Calculated properties

compound, space group, system, method, remark, result
rhombohedral ordered In0.4Ga0.6N, R3m, "point defect V_N^0 (site 5 of 5), vs. pure elements, 30 atoms/cell", PET-OMat-S (machine-learned potential), -, formation energy 2.59 eV
monoclinic ordered MoSe0.5Te1.5, Pm, "ultrathin sheet, 1 layer thick", DFT (LDA), -, calculated band gap 0.00 eV
ZrSiO4, I41/amd, "(110) surface, 7.0 Å film", DFT-r2SCAN, -, electron affinity 3.48 eV
SiAs2O7, P63/m, -, SevenNet-0 (machine-learned potential), -, formation energy -1.56 eV per atom
NaH, Fm-3m, "(001) surface, 16.8 Å film", DFT-r2SCAN, -, ionization energy 4.43 eV
hexagonal ordered Ta0.5Nb0.5N, P-6m2, "(11-20) facet, d_slab = 4.5 Å", DFT-PBEsol, -, work function 3.83 eV
YInGaAlN4, Cm, -, PET-OMAD-S (machine-learned potential), -, transverse speed of sound in a polycrystal 2.915 km/s; elastic Debye temperature 407.7 K
Ge3Si3N8, R-3m, "neutral N vacancy (next to 3 Ge and 1 Si), 28-atom cell, from the pure elements", LAK, doubtful: it includes the strain energy of another functional's geometry, formation energy 4.44 eV
Bi2Sb2SeTe5, Pm, "sheet, 1 layer", PBE+D3(BJ), -, cleavage energy 0.45 J/m²
orthorhombic Pd4Co2Si3, Amm2, "(010) facet, d_slab = 5.2 Å", DFT-PBEsol, -, density of states within about 0.2 eV of the Fermi level 0.708 states/eV per atom; spin polarisation near the Fermi level -55.36 %; largest spin moment on one atom 0.855 μB
Bi2Sb2Se3Te3, Cm, -, PBE+D3(BJ), doubtful: the gap is so narrow that the bands may be inverted, electron effective mass 0.15 electron masses
rhombohedral Na2H6SnO6, R-3, "ultrathin sheet, 2 ML", PBE0@PBE, -, calculated smallest direct gap 6.213 eV
L10 NiFe, -, "(110) facet, d_slab = 14.0 Å", MACE-MPA-0 (machine-learned potential), -, surface energy 2.59 J/m²
tetragonal HfNbC2, P4/mmm, -, DFT-PBE, -, lattice constant a 3.230 Å; lattice constant c 4.545 Å; density 10.35 g/cm³; mean distance to the nearest neighbour 2.272 Å; shortest distance between two atoms 2.272 Å
rhombohedral Fe4Co, R-3m, -, SevenNet-l3i5 (machine-learned potential), -, volume 11.8 Å³ per atom
NaBi, -, "(110) film, about 12 Å thick ({100} on the underlying cubic axes)", DFT-PBEsol, -, lattice constant a 4.793 Å; lattice constant b 4.840 Å; mean distance to the nearest neighbour 3.331 Å; height between the outermost atoms 10.23 Å
2H-WSe2, P6_3/mmc, "point defect Cl_Se, 1/16 substitution", PBE+D3(BJ), doubtful: the cell may not be fully relaxed, net spin moment of the cell 0.220 μB; largest spin moment on one atom 0.040 μB
PbS, -, ultrathin sheet, DFT-PBE, -, electron affinity 2.82 eV
tetragonal SrSbSe2F, P4/nmm, "ultrathin sheet, 1 layer thick", PBE+D3(BJ), -, ionization energy 4.79 eV
orthorhombic CoPdGe2, Pmn2_1, "(100) facet, d_slab = 10.2 Å", revPBE, -, density of states within about 0.2 eV of the Fermi level 0.499 states/eV per atom
rhombohedral GaF3, -, "(10-10) facet, d_slab = 5.7 Å", DFT-PBE, -, electron affinity 5.95 eV
hexagonal TaPbS2, P6_3/mmc, "point defect Bi_Pb, 1/8 substitution", DFT-PBEsol, -, lattice constant a 3.325 Å; lattice constant c 17.77 Å; mean distance from the doped site to its 2 nearest neighbours 2.877 Å; change in volume per atom -0.166 %
trigonal Zn6S2Se3Te, P3m1, "point defect V_Zn^0 (site 5 of 6), vs. pure elements, 36 atoms/cell", PET-OMAD-S (machine-learned potential), -, formation energy 1.54 eV
Ag5CuSn2, Pmm2, -, PET-OMat-S (machine-learned potential), -, shear modulus (Hill average) 12.72 GPa; Young's modulus (Hill average) 36.10 GPa; Poisson's ratio (Hill average) 0.419
CdCl2, Pnnm, "(001) surface, 7.8 Å film", rSCAN, -, ionization energy 8.14 eV
monoclinic GeSi2C2Sn, Cm, -, PBEsol+D3, doubtful: it includes the strain energy of another functional's geometry, formation energy 0.31 eV per atom
orthorhombic PtGe, -, "(010) facet, d_slab = 5.6 Å", DFT-PBEsol, -, mean distance to the nearest neighbour 2.459 Å; distance between the film's outermost nuclei 3.743 Å; shortest distance between two atoms 2.436 Å
trigonal CSi3, P3m1, "(11-20) facet, d_slab = 10.1 Å", DFT (LDA), doubtful: it includes the strain energy of another functional's geometry, surface energy 0.75 J/m²
monoclinic ordered Bi4Te2.5Se0.5, P2/m, -, GFN1-xTB (tight binding), -, bulk modulus 72 GPa
monoclinic In2AlGaP3As, Cm, -, DFT-r2SCAN, -, shear modulus (Hill average) 40.84 GPa; Young's modulus (Hill average) 103.6 GPa; energy of mixing from In2Ga2P3As and In2Al2P3As in the Cmm2 structure 0.988 meV/atom; Poisson's ratio (Hill average) 0.268; Vickers hardness (empirical estimate) 6.166 GPa; longitudinal speed of sound in a polycrystal 5.442 km/s
rhombohedral WSTe, R3m, "ultrathin sheet, 1 layer thick", HSE06@PBE, -, calculated smallest direct gap 2.061 eV
tetragonal Li2MgBi, P4/mmm, "point defect In_Bi, 1/8 substitution", DFT-r2SCAN, -, lattice constant a 4.357 Å; lattice constant c 4.382 Å; mean distance from the doped site to its 12 nearest neighbours 3.091 Å; change in volume per atom -0.462 %